DFT (r2SCAN) run on orthorhombic BeAl2SiN4 (No. 20) finished: theoretical energy gap = 5.04 eV
r2SCAN+U run on triclinic Mo7(PO4)6 (No. 2) finished: largest atom-resolved magnetic moment = 2.32 μ_B, magnetization = 0.00 T, FM stabilisation energy against the most favourable competing order = -140 meV per magnetic atom
r2SCAN+rVV10 run on LiCoP (P-62m) finished: ΔH_f = -0.55 eV/atom
DFT (r2SCAN) run on trigonal GeSi (No. 164) finished: magnetic moment per atom = 0.00 μ_B/atom
DFT (r2SCAN) run on orthorhombic Mn8Si2B3 (No. 59) finished: G-modulus = 115 GPa, elastic modulus (E) = 275 GPa
DFT (r2SCAN) run on orthorhombic PrRhGe2 (No. 63) finished: bulk modulus = 111 GPa
an optimally tuned hybrid (PBE-based, with a spin-orbit correction) run on triclinic SbI3Br2Cl6 (No. 2) finished: min. direct gap minus E_g (optimally tuned hybrid DFT) = 0.02 eV
DD-r2SCANH with spin-orbit coupling run on triclinic SrNb3Br9 (No. 2) finished: theoretical energy gap = 2.02 eV
DFT (r2SCAN) run on monoclinic La2YScO6 (21-1) surface (No. 14) finished: specific surface energy = 1.10 J/m²
hybrid DFT (HSE06) run on TlIn3P4 (I-42m) finished: theoretical energy gap = 0.93 eV
DFT (r2SCAN) run on tetragonal Zr2SiSeS (001) surface (No. 129), slab: large finished: H adsorption energy (r2SCAN) = 0.27 eV, r2SCAN E_ad(CO) = -0.80 eV, E_ads(H) − E_ads(CO) (r²SCAN) = 1.07 eV
DFT (r2SCAN) run on ReCoOs2 (Cmcm), dilute Cu solute finished: Cu solution energy E_sol = 0.95 eV, ΔH_sol(Cu) at saturation = 0.95 eV, volume change per Cu solute atom = 1.6 Å3, enthalpy of solution at saturation relative to that from the pure element = 0.00 eV
DFT (r2SCAN) run on trigonal Y3InAs2Te2 (No. 156) finished: weighted surface energy γ̄ (Wulff shape) = 0.26 J/m², area fraction of the dominant facet family in the Wulff shape = 64 %, flatness of the Wulff construction = 4.22, crystal elongation from the Wulff construction = 1, equilibrium crystal shape (ECS) sphericity Ψ = 0.64, E_form (5 nm NP) = -1.375 eV/atom
r2SCAN+U run on triclinic Cu6Ge5O14(CO4) (No. 2) finished: magnetic moment per atom = 0.00 μ_B/atom
r2SCAN+rVV10 run on rhombohedral Ta10Te5Se14 (No. 146) (remark: the magnetic order is undecided) finished: magnetic moment per atom = 0.00 μ_B/atom
HSE06, as a correction to r2SCAN+rVV10 run on tetragonal Mg4MnO5 (310) surface (No. 87), against: CdTe finished: ionization energy I from DFT-HSE06 = 4.07 eV, electron affinity χ calculated with HSE06 = -0.03 eV